r2SCAN+rVV10 predicts that Ge1 O8 Ti2 Zr1 [Cmm2, orthorhombic] has an E_f of -3.05 eV atom⁻¹.
DFT (PBEsol) predicts that C substituting for N (next to 2 Ge and 2 Si) in SnGe2Si3N8 [Imm2] (1 in 16) has a substitutional energy of 3.38 eV.
DFT (PBEsol) predicts that Al2 In1 N3 Zr6 [Cmcm, orthorhombic] has a cell volume per atom of 16.4 Å3/atom.
HISS gives Pd1 Sc2 Zr1(110) surface [P4/mmm, tetragonal] (7.0 Å thick) an average DOS within approximately ±0.2 eV of the Fermi level of 0.964 states/eV per atom.
HSE12 gives Ir1 Ni2(001) surface [I4/mmm, tetragonal] (10.3 Å thick) an average DOS within approximately ±0.2 eV of the Fermi level of 0.875 states/eV per atom.
r2SCAN+rVV10 gives a substitutional P impurity at the Se site in Pd1 S2 Se1 Si1 [C2/m, monoclinic] (1-in-6 replacement) a lattice constant a of 14.26 Å, a unit-cell parameter b of 3.435 Å, a cell length c of 9.172 Å, a ⟨d⟩ from the doped site to its 3 NNs of 2.231 Å and a relative change in volume per atom of -0.455 %.
PET-OMat-S (machine-learned potential) predicts that Al2 Ru3 W1 [P4/mmm, tetragonal] has a min. optical phonon freq. at Γ (imag. as negative) of 102.8 1/cm.
HLE17 predicts that a substitutional Y impurity at the Ca site in cubic perovskite rubidium calcium hydride (12.5% Y-doped) has a calculated maximum gap around the Fermi energy of 4.229 eV and a calculated E_LUMO − E_HOMO of 0.000 eV.
HISS gives Au1 Hf1 Hg1 Li3 [P3m1, trigonal] a calculated band-gap energy of 0.00 eV.
HSE06 hybrid DFT gives the (010) surface of CoNi2Te2 [Ibam] (10.4 Å film) (remark: doubtful: it includes the strain energy of another functional's geometry) an E_surf of 0.35 J/m^2.
HSE06 hybrid DFT gives a neutral Cr vacancy in CrGa3 [P42/mnm] (32-atom cell, Ga-rich) (remark: doubtful: it includes the strain energy of another functional's geometry) an E_f of 1.88 eV.
DFT (PBEsol) predicts that neutral antisite Sn on the Pt sublattice (site 1 of 2) in a sheet of Pt3 S8 Sn1 (36-atom supercell, elemental reference states) has an E_f of -0.28 eV.
HSE06 hybrid DFT predicts that Al1 Cr1 F6(11-20) surface [R-3, rhombohedral] (9.9 Å thick) has a mean distance to the closest neighbouring atom of 1.779 Å, a film thickness measured between the outermost atomic centers of 10.51 Å and a minimum distance between any two atoms of 1.644 Å.
PET-OMat-S (machine-learned potential) gives Yb4Ni8Sn3Pb [P4/mmm] an E_f of -0.31 eV atom⁻¹.
DFT-LDA gives Ca2 N3 Nb1(001) surface [C2/c, monoclinic] (5.3 Å thick) an E_vac − E_VBM of 3.27 eV.
HISS gives the (010) surface of SrZnSn2 [P21/m] (13.5 Å film) a calculated band-gap energy of 0.00 eV.
MACE-MPA-0 (machine-learned potential) gives a (11-20)-oriented surface of yttrium hypocarbide (Y2C) [P-3m1, trigonal] (7.1 Å thick) an E_surf of 1.05 J/m^2.
r2SCAN meta-GGA gives a substitutional Pb impurity at the Au site in Ag3 Au1 Se2 [I4132, cubic] (1-in-4 replacement) a substitutional energy of 1.02 eV.
rev-vdW-DF2 predicts that Al2 As1 Ga1 P2(010) surface [Imm2, orthorhombic] (7.8 Å thick) has an electron affinity of 4.38 eV.
DD-RSH-CAM predicts that a substitutional Rh impurity at the Ti site in anatase (titania) (1-in-10 replacement) (remark: doubtful: the run may have ended in a false, metastable or unconverged electronic or spin state) has a calculated maximum gap around the Fermi energy of 2.726 eV, a calculated E_LUMO − E_HOMO of 0.000 eV, a total magnetization of the cell of 1 Bohr magnetons and a maximum atom-resolved spin moment of 0.554 Bohr magnetons. Experiment gives undoped TiO2 (anatase, I41/amd) a band gap of 3.2 eV (bulk).
HSE06 hybrid DFT predicts that the (001) surface of TiGe [Cmcm] (5.5 Å film) has a calculated band-gap energy of 0.00 eV.
mBEEF gives a substitutional Sb impurity at the As site in lanthanum orthoarsenate (LaAsO4) [I41/a, tetragonal] (1-in-10 replacement) (remark: doubtful: it includes the strain energy of another functional's geometry) a substitutional energy of 0.58 eV.
optPBE-vdW gives neutral antisite Al on the Ti sublattice (site 1 of 2) in Al1 Co2 Ir2 Ti2 Zn1 [P-4m2, tetragonal] (32-atom supercell, elemental reference states) (remark: doubtful: it includes the strain energy of another functional's geometry) an E_f of 0.19 eV.
MS0 gives F3 Hg1 Na1(11-20) surface [R3c, rhombohedral] (11.7 Å thick) a calculated lowest direct bandgap of 2.218 eV.
r2SCAN meta-GGA predicts that a substitutional Hf impurity at the La site (4-fold site) in La3 Rh2 [R-3, rhombohedral] (1-in-18 replacement) has an average DOS within approximately ±0.4 eV of the Fermi level of 0.796 states/eV per atom.
HSEsol gives the (11-20) surface of GaPbIO6 [P312] (10.3 Å film) a calculated band-gap energy of 3.56 eV.
Stillinger-Weber (force field) gives Hg1 S1 Te4 Zn4 [Cm, monoclinic] a cell volume per atom of 27.3 Å3/atom.
DFT-LDA gives Al5 Co1(11-20) surface [P-3m1, trigonal] (8.4 Å thick) (remark: doubtful) an average DOS within approximately ±0.2 eV of the Fermi level of 0.596 states/eV per atom.
DFT-LDA gives the (10-10) surface of Fe7GaAl4 [P-3m1] (3.5 Å film) (remark: doubtful: it includes the strain energy of another functional's geometry) an E_surf of 2.79 J/m^2.
r2SCAN meta-GGA predicts that a neutral Bi vacancy in Ca5Bi3 [P63/mcm] (32-atom cell) has an average DOS within approximately ±0.4 eV of the Fermi level of 0.320 states/eV per atom.
HSE06 hybrid DFT gives the (001) surface of Tl2RuCl2Br4 [C2/m] (5.8 Å film) a magnetization M of 0.22 Bohr magnetons per atom.
PET-OMat-S (machine-learned potential) predicts that a substitutional Cr impurity at the Mo site in Mo1 Ni6 Sc1 [Pmm2, orthorhombic] (1-in-4 replacement) has a substitutional energy of 0.57 eV.